First-principles data

Ba2Cu3O5 (Cmmm), (1 0 0) face, 4.0 Å film; DFT (r2SCAN); work function φ: 3.91 eV
Ge7Si (P21/m), B substituting for Si, 1 in 4; hybrid DFT (HSE06); theoretical maximum gap around the Fermi energy: 0.506 eV; theoretical energy gap between occupied and unoccupied states: 0.000 eV
Mn3Fe2Co2 (R3m), (11-20) surface, 4.8 Å film; DFT (r2SCAN); theoretical VBM–CBM gap: 0.00 eV
NaBTiO4 (I-4); r²SCAN+D3(BJ)-ATM; mean atomic volume: 12.5 Å3/atom
V6RuCo (Pm-3), Ir substitutional on Co (Ir(Co)), 1 in 4; DFT (r2SCAN); lattice parameter a: 4.701 Å; average of the 12 shortest interatomic distances from the doping site: 2.654 Å; relative change in volume per atom: 1.059 %
ZrTa4C5 (I4/mmm), (1 1 0) face, 9.0 Å film; DFT (r2SCAN); N(E) within ~0.2 eV of E_F: 0.250 states/eV per atom
Y2Co3ZnGe4 (C222), Lu substituting for Y, 1 in 6; AM05 (remark: doubtful: it includes the strain energy of another functional's geometry); substitution energy: 0.35 eV
MoPt5 (P-62m), (10-10) face, 12.4 Å film; DFT (PBEsol); surface energy γ: 2.29 J m-2
AgGa2Se4 (I-4), Al substitutional on Ga (Al(Ga)) (site 1 of 2), 1 in 10; hybrid DFT (HSE06) (remark: doubtful: it relaxed to a cell whose proportions differ from the given one's by over 8%); substitution energy: -0.70 eV
Ca2Rh2In7Sn (P1), close pair; HSE12s (remark: doubtful: it includes the strain energy of another functional's geometry); defect–defect interaction energy (negative if attractive): 0.265 eV
MgZn3O4 (P21/m), (0 1 0) face, 7.5 Å film; EV93; conduction band minimum below the vacuum level: 3.79 eV
LaGaAl (P63/mmc), Ge substitutional on Al (Ge(Al)), 1 in 8; DFT (PBEsol); N(E) within ~0.4 eV of E_F: 0.620 states/eV per atom